First-principles data

an adlayer of Me-amd on Ni(111), 1.32 nm² cell, Me-amd: N,N'-dimethylacetamidinate
functional: rev-vdW-DF2
remark: not checked against measurements
E_f/adsorbate (mean) at 0.8 per nm², gas references CH₄, NH₃ and H₂: 3.12 eV
E_f/adsorbate (mean) at 1.5 per nm², gas references CH₄, NH₃ and H₂: 3.19 eV
E_f/adsorbate (mean) at 2.3 per nm², gas references CH₄, NH₃ and H₂: 3.25 eV
E_f/adsorbate (mean) at 3.0 per nm², gas references CH₄, NH₃ and H₂: 3.28 eV
E_f/adsorbate (mean) at 3.8 per nm², gas references CH₄, NH₃ and H₂: 3.58 eV

bare W(110) slab, reaction Mo(C6H6)2 → Mo(C6H6)* + C6H6* at a full inhibitor layer of butanethiol (bound by BuSH → C4H9* + S* + ½ H2; 2.7 per nm²), surface cell area 1.48 nm², p = 10 Pa
functional: transition-state theory on rev-vdW-DF2//r2SCAN+rVV10
remark: not checked against measurements; from a constrained structure, not a true saddle; the inhibitors move aside, over an unknown barrier; with estimated vibrations
common logarithm of the forward reaction rate coefficient (per second, from the adsorbed state) at 250 °C: -6.7

gaseous RuI(CO)4, name: tetracarbonyliodoruthenium
functional: ωB97M-V without VV10//ωB97X-D3(BJ)
total dipole moment: 3.12 D

adsorbed MoCl₅ on hydroxylated alpha-Al₂O₃(0001), 15.3 bridging OH/nm², undissociated, 0.73 molecules/nm²
functional: r2SCAN+rVV10
remark: at best metastable, as a reacted form is lower in r2SCAN+rVV10; a bond of the surface opens
shortest Mo(adsorbate)-O(surface) bond length: 1.99 angstrom
min. d(H···Cl), H-bond with surface O-H as the donor: 2.12 angstrom
largest adsorption-induced change in Mo-Cl bond length: 0.166 angstrom

clean monoclinic HfO₂(001), ordered monolayer of the alcohol C8H18O (R-OH → RO* + H*, R = octyl, H* on a surface anion), areal density 3.79 nm⁻², 1-molecule supercell
functional: rev-vdW-DF2
remark: this kind of calculation missed its lab check; such tilts were far too large
tilt angle of the tails relative to the surface normal: 49 deg

COOH(ads) on Ir(111)
functional: RPBE//rev-vdW-DF2
remark: the same calculation in rev-vdW-DF2 missed its lab check
formation energy relative to H₂O(g), CH₄(g) and H₂(g): 1.90 eV

gas-phase reaction ZnMe(OiPr) → ZnHMe + Me2CO
functional: PBE0-D3(BJ)
remark: not checked against measurements
298 K reaction enthalpy: 93.9 kJ/mol
reaction entropy at 298 K and 1 bar: 152 J/(mol K)

hydroxylated m-ZrO₂(1̄11) slab carrying 4.5 bridging OH per nm², reaction MoCl5 → MoCl4* + Cl* at a full inhibitor layer of bis(dimethylamino)dimethylsilane (bound by SiMe2(NMe2)2 + H* → SiC4H12N* + C2H7N; 2.3 per nm²), surface cell area 1.33 nm², p = 10 Pa
functional: transition-state theory on HSE06-D3(BJ)//r2SCAN+rVV10
remark: not checked against measurements; from a constrained structure, not a true saddle; the final products' energy is unknown; the reference layer relaxed to a lower form; with estimated vibrations
log10(net TOF / s⁻¹) at 250 °C, without competing reactions: -32.6
log10(net TOF / s⁻¹) at 400 °C, without competing reactions: -25.4
log10(net TOF / s⁻¹) at 550 °C, without competing reactions: -20.8

the reaction 2 Ru(chd)(CO)3(g) + 6 SiH3Cl(g) → Ru2Si3(s) + 2 chd(g) + 3 SiCl2(g) + 6 CO(g) + 9 H2(g), chd: 1,3-cyclohexadiene
functional: CCSD(T) with measured sublimation enthalpies and rev-vdW-DF2's formation energy of the solid
enthalpy of reaction at 298 K: 4.14 eV

acac ligand loss from Al(C₂H₅)₂(acac)* to give Al(C₂H₅)₂* and acac* on IrAl(110) with Al/Ir termination, acac: acetylacetonate
functional: r2SCAN+rVV10//rev-vdW-DF2
remark: the same calculation in rev-vdW-DF2 missed its lab check; a bond is so stretched that an adsorbate may be little more than its pieces; the barrier may be far too high, as the path may not begin at the reactant's lowest pose
forward activation barrier from the adsorbed reactant: 1.05 eV

a-InGaZnO₄ at a low density of 5.53 g/cm³, O atom (bonded to 1 In and 2 Ga; 2.97 Å from the defect) at interstitial H (charge +1; as a hydroxyl; nearest metals In at 2.6 Å, Zn at 2.7 Å, In at 2.8 Å, Ga at 3.0 Å and In at 3.1 Å)
functional: r2SCAN
remark: such values missed their lab check; a learned potential made the glass
¹⁷O quadrupolar coupling constant C_Q: 5.96 MHz
electric field gradient asymmetry parameter: 0.47

Ni(CH3NC(CH2)NCH3) adsorbed on Si-terminated NiSi2(111)
functional: rev-vdW-DF2
remark: this method missed its lab check; some starts fell apart, so it may be short-lived
formation energy relative to Ni(s), CH₄(g), NH₃(g) and H₂(g): 3.57 eV

gas-phase reaction Li(MeCp) → Li + MeCp
functional: a collision-limit estimate on ωB97M(2)//PBE0-D3(BJ)
remark: not checked against measurements
upper-limit estimate of log10(k∞ / s⁻¹) at T = 200 °C: -20.5
upper-limit estimate of log10(k∞ / s⁻¹) at T = 300 °C: -13.9
upper-limit estimate of log10(k∞ / s⁻¹) at T = 400 °C: -9.3

atomic H adsorbed on Al/Ni-terminated NiAl(110) precovered with 2.4 (Cp) per nm², surface cell area 1.64 nm²
functional: r2SCAN+rVV10//rev-vdW-DF2
remark: the same calculation in rev-vdW-DF2 missed its lab check on clean surfaces; the search may have missed a lower arrangement of the layer
H₂(g)-referenced formation energy: -0.43 eV

short-circuited W(110)/Hf₀.₅Zr₀.₅O₂(001)/W(110) capacitor with a polar Pca2_1 film, 8 cation planes thick, ordered alloy, bcc W strained to fit the film, abrupt single-domain model, polarization counted from cubic fluorite, with 1/2 O removed and 1/2 F added for each outermost cation at its top interface, polarized toward the top interface
functional: r2SCAN+rVV10
remark: not checked against measurements
Φn(top interface) − Φn(stoichiometric top interface): -0.14 eV

monolayer MoS2, with one top S in 16 missing, etch step SOCl2(g) → Cl (on 3 Mo) + SOCl (near the surface, with no covalent bond to it) (SOCl2 breaking its S-Cl bond), 1.40 nm² surface cell
functional: r2SCAN+rVV10
scissile Cl–S bond length in the transition structure: 2.37 angstrom